DFT results

Within ωB97M-V//r2SCAN+rVV10, the reaction O-ZrCl3* + NH3 → O-ZrCl2(NH2)* + HCl (co-reactant's ligand exchange; following O-H* + ZrCl4 → O-ZrCl3* + HCl; the grafted Zr is bonded to one O and one OH of the surface) on hydroxylated α-cristobalite SiO2(101) with 4.9 single silanols per nm² (in-plane supercell area 1.63 nm²) (remark: r2SCAN+rVV10 missed its lab check on barriers) is found to have an activation barrier (from the adsorbed state) of 1.95 eV, a transition-state energy (relative to the separated reactants) of 0.74 eV, a reverse barrier (from the adsorbed products) of 0.03 eV and an overall barrier (largest rise from any state to a later one, desorption included) of 2.12 eV.